DFT results

RbMgCl₃ (rubidium magnesium chloride) [P6₃/mmc] by r2SCAN+rVV10 (remark: without LO-TO splitting) => ω_max(Γ) 375 1/cm
Ba₂CaMgAl₂F₁₄ [C2/c], calculated at 600 K by r2SCAN meta-GGA => frequency at 50% cumulative lattice thermal conductivity for 100 nm grains 54 1/cm, frequency at 90% cumulative lattice thermal conductivity for 100 nm grains 371 1/cm
YSbO4 [P21/c] by r2SCAN meta-GGA (remark: without LO-TO splitting) => ω_max(Γ) 781 1/cm
MgB₄O₇ (magnesium tetraborate) [Cmcm], calculated at 300 K by r2SCAN meta-GGA => median mean free path of heat-carrying phonons 110 nm, median group velocity of heat-carrying phonons 6.0 km/s, median relaxation time τ of the heat carriers 17 ps
ordered Cd₀.₇₅Zn₀.₂₅Te [I4̄2m] by r2SCAN meta-GGA => Fröhlich coupling constant α_h 0.64, electron Fröhlich coupling constant 0.29
D022 NbAl3 [I4/mmm] by r2SCAN meta-GGA => average phonon frequency 266 1/cm, first-moment Debye temperature 509 K, max. phononic bandgap width 0 1/cm, vibrational energy at 0 K 49.4 meV per atom, specific heat at constant volume at 298 K 0.497 J g⁻¹ K⁻¹
ZrPO₄ [Cm], calculated at 600 K by r2SCAN meta-GGA => κ_L along a in a single 100 nm grain 2.4 W/m·K, phonon thermal conductivity in the b direction inside one 100 nm grain 3.1 W/m·K, intragranular κ_lat along the c axis (grain size 100 nm) 1.8 W/m·K
Sr4PbI4 [C2/m] by r2SCAN+rVV10 => rms vibrational amplitude of Sr in the a direction at 298 K 0.145 Å, r.m.s. amplitude of vibration of strontium parallel to the b axis at 298 K 0.132 Å, rms displacement of Sr along c at 298 K 0.140 Å, rms vibrational amplitude of Pb in the a direction at 298 K 0.135 Å, r.m.s. amplitude of vibration of lead parallel to the b axis at 298 K 0.115 Å, rms displacement of Pb along c at 298 K 0.126 Å